Simulation summary

r2SCAN gives RuOsSi2 in P21 a magnetic moment of 0.00 μ_B/atom.